First-principles data

crystal & system & functional & remark & result \\
\hline
gaseous HfH3(SH) & name: trihydrido(sulfanyl)hafnium & ωB97M-V//ωB97X-D3(BJ) & - & energy change on relaxation and rearrangement of the cation after vertical ionization -1.68 eV; anion energy change on optimisation from the neutral molecule's geometry -0.29 eV \\
gaseous Zn(CH2SiMe3)Cl & name: chloro(trimethylsilylmethyl)zinc & ωB97M-V//ωB97X-D3(BJ) & - & cation relaxation energy (E_relaxed − E_neutral geometry) -0.69 eV \\
gaseous AlMe(NiPr2) & name: (diisopropylamido)(methyl)aluminium & ωB97M-V//ωB97X-D3(BJ) & - & cation relaxation energy (E_relaxed − E_neutral geometry) -1.35 eV; anion energy change on optimisation from the neutral molecule's geometry -0.33 eV \\
gaseous Sn(hmds) & name: (bis(trimethylsilyl)amido)tin & ωB97M-V//ωB97X-D3(BJ) & - & cation relaxation energy (E_relaxed − E_neutral geometry) -0.37 eV; anion energy change on optimisation from the neutral molecule's geometry -0.28 eV \\
gaseous AlF3(NCMe) & name: (acetonitrile)trifluoroaluminium & ωB97M-V//ωB97X-D3(BJ) & - & cation relaxation energy (E_relaxed − E_neutral geometry) -0.91 eV \\
gaseous toluene & - & ωB97M-V//ωB97X-D3(BJ) & - & cation relaxation energy (E_relaxed − E_neutral geometry) -0.16 eV \\
gaseous TiF3Cl & name: chlorotrifluorotitanium & ωB97M-V//ωB97X-D3(BJ) & - & cation relaxation energy (E_relaxed − E_neutral geometry) -0.64 eV; anion energy change on optimisation from the neutral molecule's geometry -0.83 eV \\
gaseous SiMe2Br2 & name: dibromodimethylsilane & ωB97M-V//ωB97X-D3(BJ) & - & cation relaxation energy (E_relaxed − E_neutral geometry) -0.69 eV \\
gaseous SnCl2(NMe3) & name: dichloro(trimethylamine)tin & ωB97M-V//ωB97X-D3(BJ) & - & cation relaxation energy (E_relaxed − E_neutral geometry) -0.48 eV \\
gaseous Sn(SiCl3)Cl3 & name: trichloro(trichlorosilyl)tin & ωB97M-V//ωB97X-D3(BJ) & - & cation relaxation energy (E_relaxed − E_neutral geometry) -0.73 eV; anion energy change on optimisation from the neutral molecule's geometry -1.48 eV \\
gaseous HfCp(NMe2) & name: (cyclopentadienyl)(dimethylamido)hafnium & ωB97M-V//ωB97X-D3(BJ) & spin-contaminated & energy change on relaxation and rearrangement of the cation after vertical ionization -0.60 eV; anion energy change on optimisation from the neutral molecule's geometry -0.02 eV \\
gaseous GeBr2I2 & name: dibromodiiodogermane & ωB97M-V//ωB97X-D3(BJ) & - & cation relaxation energy (E_relaxed − E_neutral geometry) -0.57 eV; anion energy change on optimisation from the neutral molecule's geometry -0.92 eV \\
gaseous InO & name: indium monoxide & ωB97M-V//ωB97X-D3(BJ) & - & ΔE for relaxation of the cation from the neutral geometry to a weakly bound fragment complex -0.15 eV; anion energy change on optimisation from the neutral molecule's geometry -0.29 eV \\
gaseous SnCl(OH)3 & name: chlorotrihydroxotin & ωB97M-V//ωB97X-D3(BJ) & - & cation relaxation energy (E_relaxed − E_neutral geometry) -1.11 eV; anion energy change on optimisation from the neutral molecule's geometry -1.23 eV \\
gaseous HfH2F2 & name: difluorodihydridohafnium & ωB97M-V//ωB97X-D3(BJ) & - & energy change on relaxation and rearrangement of the cation after vertical ionization -2.02 eV; anion energy change on optimisation from the neutral molecule's geometry -0.13 eV \\
gaseous NbF5(AsH3) & name: (arsine)pentafluoroniobium & ωB97M-V//ωB97X-D3(BJ) & - & ΔE for relaxation of the cation from the neutral geometry to a weakly bound fragment complex -1.98 eV; anion energy change on optimisation from the neutral molecule's geometry -0.82 eV \\